{"compound": "unsupported (110) slab of rutile TiO2 (space group P42/mnm) containing 6 cation layers", "system": "2×1 cell, bare, doped with 2 Al for Ti and 1 O vacancy per 38 Å² cell, dopants in the outermost cation layer", "method": "one-shot HSE06 on r2SCAN+rVV10 orbitals and geometries", "remark": "the same calculation in r2SCAN+rVV10 missed its lab check", "segregation energy relative to the film center (negative = favorable) [eV per Al]": -0.077}
{"compound": "glassy Si4O5N2", "system": "reaction Si-O + HBr → Si-Br + H-O of one molecule with one Si-O bond, at one 1.66 Å bond picked as typical, with the attacked Si bonded to 3 O and 1 N, and the leaving O to 2 Si at an angle of 93° to the bond", "method": "PBE0-D3(BJ) on r2SCAN+rVV10 geometries", "remark": "a learned potential made the glass; the attacked bond doesn't fully break", "calculated supercell bandgap at the Γ point in the transition state [eV]": 5.85, "calculated band gap E_g of the simulation cell (Γ point, product) [eV]": 5.82}
{"compound": "two parallel MoSi2N4 layers in the registry midway between AbBcBbA BcCaCcB and AbBcBbA CaAbAaC", "system": "at +2% biaxial strain, sites lettered from the bottom, anions in capitals", "method": "DFT (LDA)", "remark": "not checked against measurements", "energy relative to AbBcBbA BcCaCcB stacking [meV per unit cell]": 12.08, "vertical separation between the closest atomic planes of neighboring layers [angstrom]": 3.090}
{"compound": "amorphous In-Ga-O with In:Ga = 1:2", "system": "In atom (bonded to 6 O; 3.19 Å from the defect) at interstitial H (charge +1; as a hydroxyl; nearest metals Ga at 2.5 Å, In at 2.9 Å, In at 2.9 Å, Ga at 3.0 Å and Ga at 3.2 Å)", "method": "DFT (r2SCAN)", "remark": "not checked against measurements; a learned potential made the glass; the structure isn't a minimum in HSE06; without the cell's charged background, about 0.2 eV higher per unit of positive charge; with the core hole its sign may differ", "initial-state chemical shift of the In 1s binding energy from its mean in the defect-free film [eV]": -0.51, "initial-state In 1s core-level shift (CLS) from the same atom's binding energy in the pristine structure [eV]": -0.02}
{"compound": "the reaction Ru(EtCp)(dmpd)* → Ru(CH3C(CH)CHC(CH2)CH3)(EtCp)* + H* on Ru(0001) precovered with 7.5 CO per nm²", "system": "1.59 nm² cell, dmpd: 2,4-dimethylpentadienyl", "method": "harmonic transition-state theory on RPBE//rev-vdW-DF2", "remark": "may be too fast, as any rise to the separated fragments isn't counted; the reactant is unbound in this method, so this means little", "log10 of the forward rate constant in s⁻¹ at 200 °C": 7.3, "log10 of the forward rate constant in s⁻¹ at 300 °C": 8.3, "log10 of the forward rate constant in s⁻¹ at 400 °C": 9.1}
{"compound": "Hf0.5Zr0.5O2:Na (Pca2₁, 6.25% cation-site substitution, 4.69% of O sites vacant for charge balance)", "system": "stress-free, one quasi-random Hf15Zr15Na2O61 cell, uniform polarization reversal through the tetragonal structure", "method": "r2SCAN+rVV10", "remark": "not checked against measurements; the tetragonal structure is distorted; the reversed state isn't stable", "barrier for reaching the tetragonal structure [meV per formula unit]": 5.2}
{"compound": "Al replacing Ni at the coincidence interface joining the Si-terminated (111) face of NiSi2 to the Ti-terminated (111) face of TiN", "system": "one solute atom per 0.88 nm², matched at 7:12 surface cells, rotated by 10.9°, TiN strained by -2.8% and -2.8%", "method": "DFT (PBEsol)", "remark": "not checked against measurements; an idealized interface, with no sites tried inside the TiN", "ΔE_seg for the lowest-energy segregation site, bulk NiSi2 substitutional reference (negative = attractive) [eV]": -1.15}
{"compound": "gaseous Zn(dmp)2", "system": "name: bis(3-dimethylaminopropyl)zinc", "method": "G0W0@ωB97X-D3(BJ)//ωB97X-D3(BJ)", "remark": "not checked against measurements", "E_B of occupied level 14 (numbered from the HOMO, degenerate levels grouped) [eV]": 14.2, "E_B of occupied level 15 (numbered from the HOMO, degenerate levels grouped) [eV]": 14.4, "E_B of occupied level 16 (numbered from the HOMO, degenerate levels grouped) [eV]": 14.4, "E_B of occupied level 17 (numbered from the HOMO, degenerate levels grouped) [eV]": 14.8, "E_B of occupied level 18 (numbered from the HOMO, degenerate levels grouped) [eV]": 14.8, "E_B of occupied level 19 (numbered from the HOMO, degenerate levels grouped) [eV]": 15.6}
{"compound": "β-Si3N4 (0001) with surface densities of 6.0 nm⁻² for NH2 and 6.0 nm⁻² for NH", "system": "N atom (in a molecule with no bond to the surface; bonded to 2 C and Sn; accepting an H bond from N; one of 4 alike) of intact adsorbed Sn(NMe2)4, coverage 0.67 per nm²", "method": "r2SCAN on r2SCAN+rVV10 geometries", "ground-state q_Bader(N) [e]": -1.30, "Bader charge on core-ionised N, counting the hole's positive charge [e]": -1.19, "number of electrons gained by the adsorbate on core-hole formation from Bader analysis, which overestimates the charge transfer": 0.07, "spread of the N 1s initial-state shifts across like atoms (highest minus lowest) [eV]": 0.14}
{"compound": "interstitial Ag near the a-HfO2/a-InGaZn4O7 interface", "system": "3.7 Å into the amorphous InGaZn4O7 from interface 2, bonded to 4 O at charge +5, bonded to 3 O + 3 Zn at charge +1", "method": "DFT (r2SCAN)", "remark": "one site in one model; shallow levels aren't counted; includes a wider rearrangement of the stack; the defect moves or rebonds away from this site; its depth differs with its charge", "stable charge state at the a-InGaZn4O7 VBM [e]": 4, "q(E_F = E_CBM), a-InGaZn4O7 [e]": 1}
{"compound": "wurtzite Al0.75Sc0.25N(0001) film sandwiched between two V(110) electrodes under short-circuit boundary conditions", "system": "8 cation planes thick, ordered alloy with zigzag chains of the rarer cation, bcc V strained to fit the film, single domain", "method": "r2SCAN+rVV10", "remark": "not checked against measurements; the electrode is strained by up to 5.3%; an interface reacted", "out-of-plane polarisation at the film centre normalised to the bulk value [%]": 102}
{"compound": "bixbyite indium oxide", "space_group": "Ia-3, no. 206", "system": "(Mo_In–O_i) defect complex, charge +1, C1 symmetry, local vibrational mode: the highest of 6, mainly a stretch of Mo-O", "method": "HSE06 at r2SCAN's lattice", "remark": "its lab check passed, but had no case like this", "mode frequency (harmonic) [cm⁻¹]": 870}